YPdAg₄ [F-43m, #216], lattice fixed to that of CaPdAg₄
functional: optB86b-vdW
DOS near E_F (about ±0.2 eV): 0.645 states/eV per atom

ScMnAsO [P4/nmm, #129], (001) plane strained biaxially by +0.5%
functional: GGA-PBEsol
DOS near E_F (about ±0.2 eV): 0.354 states/eV per atom
spin polarization near the Fermi level: -38.58 %
largest atomic spin magnetic moment: 1.685 μB
strain-induced change in total energy: 0.520 meV per atom
average in-plane normal stress (+ tensile, − compressive): 1.005 GPa